Simulation summary

FeB-type TiSi [Pnma], +2.25% shear deformation between [100] and [010] | CHGNet 0.3.0 (machine-learned potential) | lowest optical phonon frequency at Γ (imaginary shown as negative): 122.4 cm^-1
Y2ScAlN4 (yttrium scandium aluminum nitride) [Pmmm] | PBEsol (remark: without LO-TO splitting) | ω_max(Γ): 658 cm^-1
Sr2AuAs [Fm-3m], on the lattice of Ca2AuAs | mTASK | calculated band-gap energy: 1.17 eV
C2 Si1 Ti1 [R3m], at p = 1.5 GPa | r2SCAN-L | average volume per atom: 11.6 Å^3/atom
Cs2H2SSe [P1] | rMS-RPBEl (remark: doubtful) | average volume per atom: 38.5 Å^3/atom
Br1 Ca2 N1 [R3m] | LDA (remark: doubtful: it includes the strain energy of another functional's geometry) | heat of formation: -1.71 eV per atom
As4 Cs1 Mg3 Rb1 Si1 [P2], +4.5% shear deformation between [010] and [100] | DD-RSH-CAM | calculated smallest direct gap: 2.111 eV
Mo4W5 intermetallic [P-3m1] | r²SCAN | crystal density: 15.24 g/cm3 | mean NN distance: 2.729 angstrom | unit-cell edge length a: 4.474 angstrom | unit cell dimension c: 8.191 angstrom | average distance from the Mo site to its 14 nearest neighbors: 2.918 angstrom
V4Ni intermetallic [C2/m], +3% (001) biaxial strain | r²SCAN | calculated band-gap energy: 0.00 eV
TiAl2 [P21/m], on the lattice of NiAl2 | HSE06 | calculated band-gap energy: 0.00 eV
CoFCl [P21/m] | LDA (remark: doubtful: it relaxed to a cell whose proportions differ from the given one's by over 8%) | lowest optical phonon frequency at Γ (imaginary shown as negative): 130.5 cm^-1
YHfInGa intermetallic [F-43m] | SOGGA | lowest optical phonon frequency at Γ (imaginary shown as negative): 114.1 cm^-1
RuPt [P4/mmm] | WC | density of states within about 0.4 eV of the Fermi energy: 1.309 states/eV per atom
MgZnHgCl6 (magnesium zinc mercury chloride) [Cm] | PET-MAD-S 1.6+D3(BJ) (machine-learned potential) | bulk elastic modulus: 24 GPa
Ag1 I1 O2 Sr2 [R-3m] | PET-MAD-S 1.6 (machine-learned potential) (remark: without LO-TO splitting) | ω_max(Γ): 535 cm^-1
TiSi2 (titanium silicide) [Cmcm], using the ZrSi2 cell parameters | HSE12s+SOC | calculated band-gap energy: 0.00 eV [experiment: unstrained TiSi2 (C49, Cmcm): band gap 0 eV (metallic, no gap)]
Al4 As3 N1 [Amm2], (010) plane strained biaxially by +3%, remaining dimensions unchanged | PBEsol (remark: doubtful: the average over energy may be far from the value at the Fermi level itself, and can even change the other way) | density of states within about 0.2 eV of the Fermi energy: 0.140 states/eV per atom
F1 K2 Nb1 O3 [I4mm] | TPSS | calculated band-gap energy: 1.76 eV
Bi2 S6 Sb1 Sc1 [P1], uniaxial [001] strain of +2.4%, laterally clamped | DD-RSH-CAM | calculated smallest direct gap: 2.629 eV
RuCu3Al4 intermetallic [Cmmm] | PBEsol | average volume per atom: 12.9 Å^3/atom
La2AlSbTe6 [Cm] | LDA (remark: doubtful) | CBM effective mass: 0.42 m0
MgZn3Zr4Rh4 [I4mm], -0.8% uniaxial strain along [001] | r²SCAN (remark: without LO-TO splitting) | ω_max(Γ): 320 cm^-1
Y2Pt3PdAl2 intermetallic [P3m1] | r²SCAN | electron-phonon resistivity at 300 K: 19.1 micro-ohm cm
LiSc2NbO6 [R3], +4.5% biaxial strain in the (0001) plane | HSE06 (remark: without LO-TO splitting) | ω_max(Γ): 715 cm^-1
β-Sn [I41/amd], +1.5% uniaxial strain along [100] | HSE06 | density of states within about 0.2 eV of the Fermi energy: 0.417 states/eV per atom | ⟨vF⟩: 14.25 10⁵ m/s | E_strain: 1.072 meV atom⁻¹ | σ (uniaxial, tension positive): 0.615 GPa
BaCa3Se4 [Cmmm] | TM (remark: doubtful) | CBM effective mass: 0.41 m0
HgZn4Te5 (mercury zinc telluride) [I-4m2], at p = 4 GPa | TM (remark: doubtful: the cell isn't fully relaxed) | average volume per atom: 27.2 Å^3/atom
Bi3 La3 Se1 Te2 Y3 [Cm], at p = 3 GPa | HISS | calculated band-gap energy: 0.00 eV
Ba2LiAuAs2 (barium lithium gold arsenide) [P-6m2], +2% (10-10) biaxial strain | PBEsol (remark: without LO-TO splitting) | ω_max(Γ): 354 cm^-1
YAuZnAl2 intermetallic [I4mm] | HSE06 | heat of formation: -0.62 eV per atom
InGaZnO4 (indium gallium zinc oxide) [R3m], +4.5% shear deformation between [0001] and [11-20] | GW (G0W0 from r2SCAN) | calculated smallest direct gap: 3.075 eV [experiment: unstrained InGaZnO4 (R-3m): band gap 3.5 eV (single crystal)]
Al1 As1 Ga2 Te3 [Cm] | r²SCAN | lowest optical phonon frequency at Γ (imaginary shown as negative): 36.21 cm^-1